MoSeTe (space group P-6m2, #187), P dopant on a Se site, 1 in 8 by rev-vdW-DF2 -> substitutional energy 0.97 eV
Mn2CoPd intermetallic (space group P4/mmm, #123), (110) face, 8.3 Å film by PBEsol -> work function 4.65 eV
In2PO5 (space group P-1, #2), As dopant on an O site (site 1 of 5), 1 in 20 by PBEsol -> cell parameter a 5.375 Å, unit-cell parameter b 6.432 Å, c-axis length 6.965 Å, average distance from the dopant atom to the nearest neighboring atom 2.229 Å, relative change in mean atomic volume 6.117 %
InAl3N3As (space group P3m1, #156), neutral As antisite on the Al site (next to 1 N), under +3% of biaxial strain in the (0001) plane (on the ordered crystal's own axes), 32-atom cell by PBE -> mean density of states in a window of roughly ±0.4 eV centred on EF 0.075 states/eV per atom
w-AlN, (10-10) face, 10.8 Å film by PBEsol -> IP 5.70 eV [experiment: AlN (P63mc): ionisation energy 9.5 eV (air-exposed epitaxial film, unchanged after sputter and anneal, synchrotron ARUPS)]
indium bismuth bromide (InBiBr6), ultrathin sheet by PBEsol -> mean nearest-neighbour distance 2.711 Å, thickness t measured between outermost atomic centres 3.187 Å, cell parameter a 7.008 Å, mean Bi–neighbor distance (6 nearest neighbors) 2.865 Å, mean In–neighbor distance (6 nearest neighbors) 2.689 Å
Si3CGe2 (space group Cm, #8), B dopant on a C site (site 2 of 2), 25% B by PBE -> mean density of states in a window of roughly ±0.4 eV centred on EF 0.115 states/eV per atom
Cs2Se (space group Pnma), neutral Cs vacancy (4-fold site), 24-atom cell by PBE (remark: doubtful: the moment doesn't fit the electron count, so bands are partly filled on this k-mesh) -> calculated maximum gap around the Fermi energy 1.925 eV, calculated energy separation between the highest filled and lowest empty states 0.000 eV
CSi7 (space group Amm2, #38), P dopant on a C site, 1 in 4 by PBEsol -> substitutional energy -1.97 eV
Zr2GeSiO8 (space group Imm2) by HSE06 -> calculated band gap 4.12 eV
ordered Mg0.5Zn0.5O (space group R-3m, #166), (11-20) face, 9.1 Å film by rigid-ion Morse (force field) -> surface energy 1.97 J/m2
hafnium tantalum telluride (HfTaTe4) (space group P2/m, #10), ultrathin sheet, 2 layers by rev-vdW-DF2 -> mean nearest-neighbour distance 2.825 Å, thickness t measured between outermost atomic centres 10.38 Å, avg. interlayer spacing 6.740 Å
scandium cadmium indium oxide (ScCdInO4) (space group R3m, #160), (11-20) face, 7.0 Å film by LDA -> electron affinity 4.64 eV
β-PbO (space group Pbcm, #57), ultrathin sheet, 1 layer by PBE+D3(BJ) -> IP 4.73 eV
SnGeSeTe (space group P4mm, #99), (110) face, 5.9 Å film by PET-OMat-S (machine-learned potential) -> surface energy 0.09 J/m2
titanium iridium oxide (TiIrO4) (space group P2_1/c, #14), (010) face, 9.2 Å film by PBEsol -> surface energy 1.51 J/m2